Calculated properties

an optimally tuned hybrid (PBE-based, with a spin-orbit correction) gives ScH₂Br (P2₁/c, no. 14) a calculated E_g,dir − E_g,fund (OT hybrid functional) of 0.30 eV. DFT (r2SCAN) gives TiVW₂C₄ (titanium vanadium tungsten carbide) (R3̄m, no. 166) an incompressibility of 332 GPa.